rVV10 predicts that B6N5Sb (R32) has a minimum optical phonon frequency ω_min at the Γ point (imaginary modes negative) of -218.4 cm⁻¹. r2SCAN predicts that Li₇Mn₄RhO₁₂ (C2, No. 5) has an average Rh-site bond length (6 nearest neighbors) of 2.053 Å. r²SCAN+D3(BJ) predicts that NbS₂Cl₂ (C2/m, No. 12) (-1.6% uniaxial strain along [100]) has a hole effective mass mh* harmonically averaged over directions of 2.297 m_e, an E_strained − E_unstrained of 1.369 meV atom⁻¹ and a stress along the uniaxial loading direction (positive for tension) of -1.156 GPa. LDA gives BN (Fmm2, No. 42) (-1% uniaxial strain along [010]) a me* of 0.46 m_e. PBE+rVV10L gives Ca₂LaNbO₆ (Pmm2, No. 25) a calculated VBM–CBM gap of 2.2 eV. PBEsol gives AlTaO₄ (Cmc2₁, No. 36) (-0.75% biaxial strain in the (001) plane) an E_strained − E_unstrained of 1.272 meV atom⁻¹ and an avg. in-plane stress (+ = tension) of -2.279 GPa. SevenNet-l3i5 (machine-learned potential) gives LaYTa₂O₈ (C2, No. 5) a mean atomic volume of 13 A^3/atom. r²SCAN+rVV10 predicts that a sheet of InS (on the lattice of InSe) has a calculated VBM–CBM gap of 2.2 eV. PBE predicts that CoAg (P-6m2, No. 187) has a mean atomic volume of 15 A^3/atom. GW (G₀W₀@LDA) predicts that SrTiO₃ (Amm2, No. 38) has a calculated VBM–CBM gap of 3.5 eV. Measurements on SrTiO3 (perovskite) find a band gap of 3.2 eV (n-type anode, band-gap light photon energy). GLLB-SC predicts that GeSi₄C₅ (Cm, No. 8) has a hole effective mass mh* harmonically averaged over directions of 0.575 m_e. LDA predicts that Fe₂CoAl (P4/mmm, No. 123) has a magnetic moment per atom of 1.3 μB/atom. WC gives Hg2SSe (P3m1) (-3% biaxial strain in the (0001) plane) an E_strained − E_unstrained of 12.06 meV atom⁻¹ and an avg. in-plane stress (+ = tension) of -2.292 GPa. PET-MAD-S 1.6 (machine-learned potential) predicts that ZrHfGe2Si2 (C2) (-0.75% uniaxial strain along [001]) has a mean atomic volume of 17 A^3/atom. PBEsol gives WMoC (I-4m2) a mean atomic volume of 12 A^3/atom. r2SCAN gives TaIrO₄ (P2₁/c, No. 14) (remark: doubtful: it includes the strain energy of another functional's geometry) an E_form of -2.0 eV atom⁻¹. PBE predicts that HfNb₃Si₃Ge (Pm, No. 6) (+0.5% uniaxial strain along [010]) has a first-shell Ge bond distance (max.) of 2.880 Å and a strain averaged over the two transverse directions of -0.177 %. PBE predicts that W₇Mo (C2/m, No. 12) (+1.5% biaxial strain in the (001) plane) has a mean atomic volume of 16 A^3/atom. GW (G₀W₀@LDA) predicts that HfZrO₄ (P-4m2, No. 115) (+1.6% biaxial strain in the (001) plane) has a calculated smallest direct gap of 5.874 eV. PBEsol+D3 gives Mg₃H₄O₅ (P-3m1, No. 164) (-1% uniaxial strain along [1-100]) a me* of 0.43 m_e. PET-OMat-S (machine-learned potential) gives ZrTiGe₂Si₂ (F222, No. 22) a mean atomic volume of 16 A^3/atom. r²SCAN+rVV10 predicts that Cd4N (Pm-3m) has a bulk elastic modulus of 77 GPa. PBE+D3(BJ) predicts that SrAl4 (I4/mmm) has a mean atomic volume of 22 A^3/atom. PBE gives Au₄PbSnP₄ (Amm2, No. 38) (-1.5% biaxial strain in the (001) plane) (remark: doubtful) an electronic density of states at the Fermi level N(EF) of 0.330 states/eV per atom.